DFT results

compound & system & theory & remark & result \\
\hline
amorphous Si3N4 with 4.3 NH2 and 4.3 NH per nm² & trimethoxy(phenyl)silane adsorbed, 1.16 nm² cell, gas at 10 Pa & transition-state theory on rev-vdW-DF2//r²SCAN+rVV10 & not checked against measurements; one patch of a glass that a learned potential made; the reference surface relaxed to a lower form; the slab has a lower form & log10(equilibrium coverage) of the molecularly adsorbed species at 250 °C, as a fraction of sites and with reactions neglected -6.7 \\
methylated amorphous SiO$_{2}$ as a model for SiOCH, with 2.8 Si–CH$_{3}$ nm⁻² and 1.4 OH nm⁻² & MoO2Cl2 adsorbed on a full inhibitor layer of acetic acid (bound by AcOH + OH* → C2H3O2* + H2O; 0.7 per nm²), A = 1.45 nm², P = 10 Pa & transition-state theory on ωB97M-V//r²SCAN+rVV10 & not checked against measurements; one patch of a glass that a learned potential made; the slab may have a lower form; with estimated vibrations & log10(equilibrium coverage) of the molecularly adsorbed species at 400 °C, as a fraction of sites and with reactions neglected -8.9 \\